DFT results

AlBP₂ in R3m
functional: PBEsol
volume: 15.8 Å³ per atom

KNaCu₂Br₄ in I222
functional: HSE06
volume: 31.2 Å³ per atom